DFT results

With r2SCAN, we obtain for HgScHf₂N₂ (P-3m1, no. 164) a volume per atom of 14.8 Å³ per atom. Calculations on KCuSc₂Se₄ (Cmcm, no. 63) with r2SCAN yield a volume per atom of 23.0 Å³ per atom. Calculations on Sr₂ThIr₈PbGe₆Si₂ (P4/mmm, no. 123) with PBEsol yield a volume per atom of 18.1 Å³ per atom. Calculations on Cs₈ThPt₆ (R-3, no. 148) with r²SCAN+rVV10 yield a volume per atom of 36.7 Å³ per atom. Calculations on V₄ZnSb₂ (I4/mcm, no. 140) with r²SCAN+rVV10 yield a volume per atom of 17.5 Å³ per atom. Calculations on Sc₈C₅ (C2/m, no. 12) with r2SCAN yield a volume per atom of 16.3 Å³ per atom. Calculations on AlTe₃ (P-3m1, no. 164) with r²SCAN+D4 yield a volume per atom of 32.7 Å³ per atom. With r2SCAN, we obtain for Be₆BN₄ (P-3m1, no. 164) a volume per atom of 6.9 Å³ per atom.